DFT-HSE06 gives triclinic Cd4Te3O11(TeO3) [P-1, #2] a formation energy of -1.07 eV per atom.